When an Ag dopant on a Ge site in zinc-blende Ge0.5Si0.5 (ordered model, q = -1, n_def = 1×10²⁰ cm⁻³, without phonon-carrier scattering) is calculated with HSE06 (partly with r2SCAN force constants) + T-matrix and Boltzmann transport (remark: the same calculation in r2SCAN missed its lab check on dopants that give free carriers; rough, as its electronic state depends on the k-points; the real, disordered material conducts heat much less well; the force constants are rough), the average phonon-defect scattering rate at 0.5 THz due to the mass difference only is 0.0023 ns⁻¹, the average phonon-defect scattering rate at 1 THz due to the mass difference only is 0.041 ns⁻¹, the average phonon-defect scattering rate at 1.5 THz due to the mass difference only is 0.28 ns⁻¹, the average phonon-defect scattering rate at 2 THz due to the mass difference only is 1.5 ns⁻¹, the average phonon-defect scattering rate at 3 THz due to the mass difference only is 20 ns⁻¹ and the average phonon-defect scattering rate at 4 THz due to the mass difference only is 12 ns⁻¹.

We ran PBEsol (partly with r2SCAN force constants) + T-matrix and Boltzmann transport on Cr on In's site in zinc-blende InP [F-43m] (neutral, 3 unpaired electrons, 1e20 defects/cm³) (remark: the same calculation in r2SCAN missed its lab check; leaves out scattering by the defect's spin or reorientation; rough, as its electronic state depends on the k-points; sensitive to a small gap between the defect's levels) and found that its average phonon-defect scattering rate at 0.5 THz due to the mass difference only is 0.017 ns⁻¹, its average phonon-defect scattering rate at 1 THz due to the mass difference only is 0.35 ns⁻¹, its average phonon-defect scattering rate at 1.5 THz due to the mass difference only is 3.1 ns⁻¹, its average phonon-defect scattering rate at 2 THz due to the mass difference only is 21 ns⁻¹ and its average phonon-defect scattering rate at 3 THz due to the mass difference only is 32 ns⁻¹.

We ran PBEsol (partly with r2SCAN force constants) + T-matrix and Boltzmann transport on a H dopant on an As site in InAs (charge state 0, off-center H resembling a vacancy-interstitial pair, defect density 1e20 cm⁻³) (remark: the same calculation in r2SCAN missed its lab check; from a small supercell, whose images affect the defect strongly; the host's gap nearly or wholly closes in this functional; rough, as a distortion around the defect is nearly unstable) and found that its average phonon-defect scattering rate at 0.5 THz due to the mass difference only is 0.030 ns⁻¹, its average phonon-defect scattering rate at 1 THz due to the mass difference only is 0.65 ns⁻¹, its average phonon-defect scattering rate at 1.5 THz due to the mass difference only is 8.9 ns⁻¹ and its average phonon-defect scattering rate at 2 THz due to the mass difference only is 13 ns⁻¹.

We ran PBEsol (partly with r2SCAN force constants) + T-matrix and Boltzmann transport on a Co dopant on an In site in ZnInGaO4 [R3m, No. 160] (ordered approximant, 1×10²⁶ neutral defects/m³) (remark: the same calculation in r2SCAN missed its lab check; the real, disordered material conducts heat much less well) and found that its average phonon-defect scattering rate at 3 THz due to the mass difference only is 11 ns⁻¹.